Simulation summary

Crystal  Space group  System  Theory  Remark  Result
gas-phase ion-pair formation e⁻ + S(OH)(OiPr) → S(OiPr)⁺ + OH⁻ + e⁻  -  -  PBE0-D3(BJ)//ωB97X-D3(BJ)  not checked against measurements  minimum energy thermochemically required for the reaction at 0 K 9.80 eV
corundum (aluminum oxide)  -  O-site Se, total spin moment of 0 μB in the +4 charge state and 1 μB in the +3 charge state  HSE06  it has rearranged away from the named sites; one charge is never the lowest (negative U); an unsure charge correction; such barriers missed their lab check, and real ones can be far lower  Eb (Marcus), electron capture, q = +4 0.95 eV; hole capture barrier Eb (classical, CCD, initial charge state q = +3) 0.18 eV; Marcus barrier for hole capture in charge state +3 0.17 eV
a-In–Ga–Zn–O with cation ratio In:Ga:Zn = 1:4:1  -  Ga atom (neighbours O at 1.83, 1.86, 1.88 and 1.90 Å; nearest metal Zn at 2.84 Å; 4.01 Å from the defect) at an O vacancy (charge +1; the missing O was bonded to 3 Ga; nearest metals Ga at 1.6 Å, Ga at 1.8 Å, Ga at 2.4 Å, Ga at 3.6 Å and Ga at 3.7 Å)  r2SCAN  not checked against measurements; a learned potential made the glass; this method's Ga and In couplings were 30 to 70% too small in two measured radicals; the isotropic part lacks core polarization; this form is never the stable one in HSE06  isotropic average Tr(A)/3 of the ⁶⁹Ga hyperfine tensor 64.1 MHz; ⁶⁹Ga hyperfine tensor principal component with the smallest absolute value 59.5 MHz; principal value of A(⁶⁹Ga) with the second-largest magnitude 60.1 MHz; principal value of A(⁶⁹Ga) with the largest magnitude 72.7 MHz
adsorbed CH₃CHC on Si-terminated tetragonal MoSi₂(112)  -  -  rev-vdW-DF2  this method missed its lab check; the surface itself rearranges  reaction energy of formation from gaseous CH₄ and gaseous H₂ 2.54 eV
scandium-doped wurtzite GaN (12.5% of cation sites)  -  zero external stress, random alloy modelled by one Ga₄₂Sc₆N₄₈ SQS, no domain walls  PBEsol  the same calculation in r2SCAN+rVV10 missed its lab check  d33 4.8 pm/V; d31 -2.2 pm/V; d15 -3.5 pm/V; effective piezoelectric coefficient d33,f of a clamped film along c 3.31 pm/V
neutral Ar atom interacting with a neutral Ge atom in vacuum  -  energetically most favorable electronic state identified  scalar-relativistic r²SCAN  -  energy of the next electron configuration found above the lowest at 0.2 Å separation 0.62 eV; energy of the next electron configuration found above the lowest at 0.3 Å separation 0.33 eV; energy of the next electron configuration found above the lowest at 0.4 Å separation 0.28 eV; energy of the next electron configuration found above the lowest at 0.45 Å separation 0.17 eV; energy of the next electron configuration found above the lowest at 0.5 Å separation 0.09 eV; energy of the next electron configuration found above the lowest at 2.6 Å separation 0.93 eV
NH₂/NH-terminated β-Si₃N₄(0001) (6.0 NH₂/nm², 6.0 NH/nm²)  -  etch step (*N)2(*NH)GeF + HCl(g) → (*N)2GeClF···*NH2 (HCl adding across the Ge-N back bond (to *NH); Ge in place of the reacting Si atom), in-plane cell area of 1.50 nm²  RPBE//r²SCAN+rVV10  not checked against measurements; a proton is already shared or passed in the adsorbed state  initial-state adsorption energy Ead (negative for binding) -0.53 eV
Hf₀.₅Zr₀.₅O₂:Ce (Pca2₁, Ce on 6.25% of cation sites)  -  (111) film with εxx = εyy = 0% in the film plane, one Hf₁₅Zr₁₅Ce₂O₆₄ SQS supercell, homogeneous reversal, former spacer layers carrying the polarization afterwards and former polar layers acting as spacers  HSE06 on r²SCAN+rVV10 geometries  not checked against measurements  energy barrier for polarization reversal 48.6 meV per formula unit
monoclinic ZrO2  P21/c  Cl on O's site next to a vacancy of Zr, in its lowest form at each charge  HSE06  its two charges lie on unlike sites or axes; not checked against measurements  transition level ε(−/3−) measured from the VBM 2.06 eV; dε(-1/-3)/dP, referenced to the VBM 20 meV/GPa; d(EC − ET)/dp, -1/-3 level -24 meV/GPa
Mn/θ-TaN(0001) (single adatom, clean Ta-terminated surface)  -  -  rev-vdW-DF2  the same calculation in r2SCAN+rVV10 missed its lab check on barriers  hopping diffusion barrier E_hop along the lowest-barrier direction 0.041 eV
the reaction [CH3][N]1[SiH]2[N]([CH3])[C]12[CH3]* → cyclo[C(CH3)(NCH3)N(CH3)SiH]* on Ir(111)  -  -  optB88-vdW//rev-vdW-DF2  the same calculation in rev-vdW-DF2 missed its lab check; it probably has a faster way to split; further bonds break past the saddle; the top lies below the separated reactants or products  transition-state energy referenced to the vapor-phase reactant -3.51 eV
α-cristobalite SiO₂(101) surface with 4.9 single silanol groups per nm²  -  band of the O-H stretch of hydrogen-bonded OH bonded to Si (one mode per cell) at the reacting site after the step O-H* + Hf(NEtMe)4 → O-Hf(NEtMe)3* + HNEtMe, simulation cell of 1.6 nm²  rev-vdW-DF2  not checked against measurements; the product may have lower forms  integrated IR absorption intensity per cell, polarised along the surface normal 730 km/mol